{"formula": "zinc sulfide", "sg": "P3m1", "case": "electrons in the conduction band", "xc": "r2SCAN with spin–orbit coupling", "absolute Seebeck coefficient S(T = 900 K) at doping level N = 1e+19 cm⁻³ [μV/K]": -240, "absolute Seebeck coefficient S(T = 900 K) at doping level N = 1e+20 cm⁻³ [μV/K]": -85}
{"formula": "Ta4Ba5O15", "sg": "P-3m1", "case": "holes", "xc": "r2SCAN with spin–orbit coupling", "absolute Seebeck coefficient S(T = 900 K) at doping level N = 1e+18 cm⁻³ [μV/K]": 825, "absolute Seebeck coefficient S(T = 900 K) at doping level N = 1e+19 cm⁻³ [μV/K]": 627, "absolute Seebeck coefficient S(T = 900 K) at doping level N = 1e+20 cm⁻³ [μV/K]": 429, "absolute Seebeck coefficient S(T = 900 K) at doping level N = 1e+21 cm⁻³ [μV/K]": 236}
{"formula": "Sr2BaO3", "sg": "Immm", "case": "electrons in the conduction band", "xc": "r2SCAN with spin–orbit coupling", "absolute Seebeck coefficient S(T = 900 K) at doping level N = 1e+18 cm⁻³ [μV/K]": -657, "absolute Seebeck coefficient S(T = 900 K) at doping level N = 1e+19 cm⁻³ [μV/K]": -459, "absolute Seebeck coefficient S(T = 900 K) at doping level N = 1e+20 cm⁻³ [μV/K]": -266, "absolute Seebeck coefficient S(T = 900 K) at doping level N = 1e+21 cm⁻³ [μV/K]": -98}
{"formula": "ZrCu2SeS2", "sg": "C2/m", "case": "electrons in the conduction band", "xc": "HSE06 with spin–orbit coupling", "absolute Seebeck coefficient S(T = 900 K) at doping level N = 1e+18 cm⁻³ [μV/K]": -629, "absolute Seebeck coefficient S(T = 900 K) at doping level N = 1e+19 cm⁻³ [μV/K]": -435, "absolute Seebeck coefficient S(T = 900 K) at doping level N = 1e+20 cm⁻³ [μV/K]": -242, "absolute Seebeck coefficient S(T = 900 K) at doping level N = 1e+21 cm⁻³ [μV/K]": -65}